Calculated properties

LAK on r²SCAN geometries gives an O atom (bonded to 1 In, 1 Ga and 1 Zn; 2.89 Å from the defect) at interstitial H (charge -1; as H on metal; nearest metals Zn at 1.7 Å, In at 1.9 Å, Ga at 3.1 Å, Ga at 3.4 Å and Zn at 3.4 Å) in a-InGaZnO4 (low density, 5.53 g/cc) (remark: such values missed their lab check; a learned potential made the glass; usually not the lowest form at this charge) an oxygen-17 quadrupolar coupling C_Q of 4.65 MHz.